1. ordered V$_2$Ir$_3$Al$_{0.5}$In$_{0.5}$ in I4/mmm: HISS (remark: doubtful: the cell and its end members may not have kept one structure) energy relative to the composition-weighted average of V$_2$Ir$_3$Al and V$_2$Ir$_3$In in their P4/mmm forms 49.98 meV per atom